Computed values

[harmonic transition-state theory on optB88-vdW//rev-vdW-DF2] the reaction CH3N(CH2)CH2* → CH3NCH2* + CH2* on Al/Sc-terminated Al3Sc(111) (remark: the same calculation in rev-vdW-DF2 missed its lab check on barriers): base-10 logarithm of the forward reaction rate constant in s⁻¹ at 200 °C = 1.9, base-10 logarithm of the forward reaction rate constant in s⁻¹ at 300 °C = 3.9, base-10 logarithm of the forward reaction rate constant in s⁻¹ at 400 °C = 5.3, log₁₀(k_−1/s⁻¹), reverse step, per site with θ = 1 for each reacting adsorbate, T = 300 °C = -5.5